PBEsol on HSE06 geometries predicts that a magnesium-on-titanium substitution in tetragonal SrTiO₃ (charge -1, spin 1/2, about C1 symmetry, nucleus: O with 1 Ti at 1.82 Å, 1 Mg at 2.03 Å and 3 Sr at 2.61 to 2.83 Å, 2.94 Å from the atom with the most spin) (remark: this charge is never the stable one; some of the distortion may be the host's own) has a ¹⁷O Fermi contact term of -3.14 MHz, a ¹⁷O dipolar hyperfine coupling T (A∥ = a_iso + 2T) of -6.08 MHz, an eQV_zz/h at the ¹⁷O nucleus of -0.97 MHz and a Voronoi spin population of the atom of 0.038 electrons.
transition-state theory on r2SCAN+rVV10 predicts that the reaction Si-O + HBr → Si-Br + H-O of one molecule with one Si-O bond in amorphous organosilica (SiCOH) with a quarter of its siloxane linkages replaced by Si-CH₂-Si (represented by Si₃₂C₁₆O₄₈H₃₂) (attack at the Si of one SiO3C1 unit, 1.64 Å bond picked for low saddle-point energy, leaving O shared by 2 Si with a bridging angle of 135°) (remark: not checked against measurements; the glass is a bond-switching model; may be several orders of magnitude too high; rough, as the saddle's unstable mode wasn't resolved; no tunnelling or back reaction) has a lg k at 25 °C (rate constant k in s⁻¹, reactant molecule already beside the bond) of -7.1 and a log10(r/s⁻¹) for the per-bond rate r at 25 °C and an equilibrium gas pressure of 1 bar of -13.1.
r2SCAN ΔSCF predicts that a metal with a share of the trapped electrons at an O vacancy (charge 0) in amorphous In-Ga-Zn oxide (In:Ga:Zn = 2:1:2) (remark: not checked against measurements; a learned potential made the glass; some sites may ionize in a larger cell) has an avg. ΔBE(Zn 2p) (7 Zn sites, vs. mean Zn BE of the defect-free film) of 0.08 eV, a ΔE_B(Zn 2p) relative to the Zn average in the defect-free film (minimum of 7 Zn sites) of -0.20 eV, a XPS binding-energy shift of Zn 2p from the zinc average in the defect-free film (highest value among 7 sites where the probed atom is Zn) of 0.34 eV and a 1σ scatter in ΔE_B(Zn 2p) over 7 sites where the atom is Zn of 0.21 eV.
r2SCAN+rVV10//rev-vdW-DF2 predicts that the reaction W((CH3)3CN)2(N(CH3)2)2(g) + Si2H6(g) → WSi2(s) + 2 CH3C(CH2)CH3(g) + 2 CH3NCH2(g) + 2 H2(g) + 2 NH3(g) (remark: this method missed its lab check, putting depositions too far uphill) has a ΔE_elec of reaction of 1.30 eV, a free energy change of the reaction at 200 °C, 1 bar of each gas of -2.98 eV, a free energy change of the reaction at 300 °C, 1 bar of each gas of -3.82 eV and a free energy change of the reaction at 400 °C, 1 bar of each gas of -4.66 eV.
DD-r2SCAN predicts that a fluorine-on-nitrogen substitution complexed with an aluminum-on-gallium substitution in α-GaN (ground-state configuration in each charge state) (remark: not checked against measurements) has a relaxation volume in charge state +2 with the Fermi level at the valence band maximum of 5.1 Å3, a relaxation volume of the defect with charge +2, electron chemical potential at the CBM of 17.1 Å3, a linear strain dependence of the formation energy under in-plane biaxial tension on (001), defect charge +2, Fermi level pinned at the valence band edge of -166 meV/%, a strain derivative of the defect formation energy for uniaxial stress along [100] (tensile strain positive), charge state +2, E_F at the VBM, minimum over defect orientations of -59 meV/% and a maximum strain derivative of the defect formation energy over orientations, uniaxial tension along [100], charge state +2, Fermi level at the VBM of -55 meV/%.
rev-vdW-DF2 gives Ti(N(CH3)2)2Cp adsorbed on Si-terminated C54-TiSi2(111) (remark: this method missed its lab check) a formation energy referenced to solid Ti and gas-phase CH₄, NH₃ and H₂ of 6.15 eV.
ωB97M-V/SMD//B3LYP-D4 predicts that the intermediate in the aqueous oxidation of the Si-Ge bond of SiH2(GeH3)-GeH3 (a cluster model of SiGe) by H2O2 with NH3 (3 further explicit waters, etchant at 1 mol/L, its parts already together, multistep oxidation; at this point: adduct) has a Si-Ge WBO (bond to leaving group) of 0.92, an intrinsic atomic orbital (IAO) charge on the Si center of 0.57 e, an intrinsic atomic orbital (IAO) charge of the departing germanium of 0.15 e and a Wiberg bond index (WBI) for the new Si-O bond of 0.37.
ωB97M-V/SMD//B3LYP-D4 gives H₃O⁺-mediated Si–N hydrolysis in the SiN_x cluster model Si(NH₂)₃-NHSiH₃ in aqueous acid (3 additional explicit H₂O, etchant at 1 mol L⁻¹, alternative pathway (associative) rather than the lowest found) (remark: this method missed its lab check; ωB97M-V's Si-N barriers are far below those from measured etch rates) a Gibbs free energy barrier at 25 °C (largest rise from the reactants or any preceding minimum) of 76.1 kJ mol⁻¹.